First-principles data

compound & symmetry & case & functional & result \\
\hline
NiZnCu$_{2}$O$_{5}$ & P$\bar{1}$ & - & r²SCAN+U & magnetic moment 0.00 μB per atom \\
Fe$_{8}$ZnCu$_{3}$O$_{16}$ & P1 & transition: Curie & HSE06 fit to orders & mean-field Curie temperature by the fit to orders in HSE06 808 K; Curie-Weiss temperature by the fit to orders in HSE06 -700 K; magnon bandwidth by the fit to orders in HSE06 118 meV; spin-wave stiffness by the fit to orders in HSE06 510 meV Å² \\